orthorhombic CsPbBr₃, +2% axial strain in the [100] direction by HSEsol => calculated bandgap 3.69 eV
Mg3ZnO4 (space group Pm-3m), at 20 GPa by SevenNet-0 (machine-learned potential) => volume per atom 8.8 Å³/atom
Pb₇S₂Se₅ (space group C2/m) by PET-MAD-S 1.6 (machine-learned potential) => bulk elastic modulus 50 GPa
WMo (space group Ama2), +2.4% uniaxial strain along [010] by TPSS => calculated bandgap 0.00 eV
K₃TaNb₂O₉ (space group Cmmm), under biaxial strain of +0.8% in the (001) plane by DFT-PBEsol => cell length a 5.684 Å, b-axis lattice constant 17.05 Å, c-axis lattice parameter 3.977 Å, ρ 5.411 g/cm^3, average nearest-neighbor distance 2.164 Å, minimum first-shell coordination distance d_min of Nb 1.988 Å
GaB2As3 (space group P3m1) by DFT-r2SCAN => ρ 5.284 g/cm^3, average nearest-neighbor distance 2.129 Å, cell length a 3.584 Å, c-axis lattice parameter 8.928 Å, average nearest-neighbor distance at the 4-coordinate B site 2.147 Å
Pb₂SnSe₃ (space group P3̄m1), at p = 1 GPa by MACE-MPA-0 (machine-learned potential) => volume per atom 28.7 Å³/atom
Zr₃Si₃N₈ (space group Imm2) by DFT (LDA) => calculated bandgap 0.89 eV
NaFeAsO₄ (space group Pnma) by PBEsol+U (remark: not the ground state) => net magnetic moment μ 0.57 μB per atom
PbGeCSi (space group P3m1), at p = 1.5 GPa by DFT (LDA) => volume per atom 18.5 Å³/atom
Cd₂SSe (space group P3m1), +1.5% axial strain in the [112̄0] direction by PET-MAD-S 1.6 (machine-learned potential) => volume per atom 27.1 Å³/atom
Cu2GaAlO4 (space group P-3m1) by SevenNet-0 (machine-learned potential) (remark: without LO-TO splitting) => maximum zone-center phonon frequency (no LO-TO splitting) 751 cm-1
Sn2SiGeTe8 (space group Pmmm) by MACE-MPA-0 (machine-learned potential) (remark: doubtful: it relaxed to a cell whose proportions differ from the given one's by over 8%) => min. optical phonon freq. at Γ (imag. as negative) -83.11 cm-1
NaO (space group P4₂/mmc) by r2SCAN+rVV10 (remark: doubtful: it includes the strain energy of another functional's geometry) => E_form -0.76 eV atom⁻¹ [measured: Na2O2 (hexagonal, P-62m): formation enthalpy = -513.2 kJ/mol (298 K)]
CoAuSn₈ (space group C222) by SevenNet-0 (machine-learned potential) => E_form -0.11 eV atom⁻¹
ZrGe₂SiO₈ (space group Cmmm) by revPBE => calculated minimum direct band gap 1.515 eV
AlPb2TaO6 (space group Amm2), on the lattice of ScPb2TaO6 by DFT-PBE => calculated minimum direct band gap 2.784 eV
Ga₂AlSb₃ (space group Pm), +2% axial strain in the [001] direction by HSE06@PBE => calculated minimum direct band gap 0.801 eV
In3PAs2 (space group P63mc) by GFN1-xTB (tight binding) => bulk elastic modulus 58 GPa
Li₂TaNbO₆ (space group C2), -1% axial strain in the [010] direction by DFT-PBEsol (remark: doubtful) => mh* (harmonic average over directions) 1.473 m0
NiZnVO₄ (space group Cmcm) by PBE+U => cell length a 5.755 Å, b-axis lattice constant 8.756 Å, c-axis lattice parameter 6.512 Å
CuCo₂CrO₄ (space group C2/m), under biaxial strain of +1% in the (001) plane by PET-OMat-S (machine-learned potential) => volume per atom 10.6 Å³/atom
NbW₂C₃ (space group P6̄m2), P3m1 atomic arrangement with 33% mixed pairs by DFT-r2SCAN => E_form -0.13 eV atom⁻¹
Cd4SSe2Te (space group P3m1), +1% biaxial strain in the (0001) plane, other dimensions held by DFT-HSE06 => calculated minimum direct band gap 0.633 eV